{"formula": "GaAs(110) fully covered with Ga-OH and As-H groups (one OH per top Ga, one H per top As)", "case": "Zn atom (in C2H5Zn; bonded to C, and to 2 O of the surface) of the adsorbed product of the step O-H* + ZnEt2 → O-ZnEt* + C2H6, surface coverage 0.74 nm⁻²", "xc": "PBEsol ΔSCF on r2SCAN+rVV10 geometries", "remark": "its lab check passed, but had no case like this; the surface is metastable, as it has a lower form; its calibration, in a metal, may not carry over; the product may have lower forms", "Zn 2p3/2 binding energy (referenced to the vacuum level of the adsorbate-free surface, calibrated to one measured line) [eV]": 1026.09}
{"formula": "amorphous In-Ga-Zn oxide (In:Ga:Zn = 1:4:1)", "case": "O atom (bonded to 3 Ga at 1.85 to 1.98 Å), defect-free, quenched sample 3", "xc": "LAK on r2SCAN geometries", "remark": "such values missed their lab check; a learned potential made the glass", "¹⁷O C_Q [MHz]": 4.71}
{"formula": "a shorted capacitor of wurtzite AlN (0001) between Al(111) electrodes", "case": "8 cation planes thick, fcc Al strained to fit the film, abrupt single-domain model, polarized from bottom to top, with one N vacancy in the outermost layer at the bottom interface, one per 58 Å², neutral cell, planes counted from the interface that the polarization points away from", "xc": "r2SCAN+rVV10", "remark": "not checked against measurements; an electrode reconstructed", "out-of-plane polar displacement of cations relative to anions in cation layer 7 [Å]": 0.59, "out-of-plane polar displacement of cations relative to anions in cation layer 8 [Å]": 0.62}
{"formula": "Ga dangling bond back-bonded to three N atoms near the interface of SiO2 on the polar faces of GaN", "case": "0.7 Å into the GaN from interface 1, the Ga face, (0001), of GaN against SiO2, total charge 0, reaction: among the atoms of Ga-H + HCl, a step that breaks Ga-H and O-H and forms Ga-Cl and H-H", "xc": "HISS", "remark": "one path at one site in one model; a more direct path may be much lower; not checked against measurements", "energy at the top of the reaction barrier, taking the isolated uncharged passivated site plus HCl in vacuum as zero [eV]": 0.14}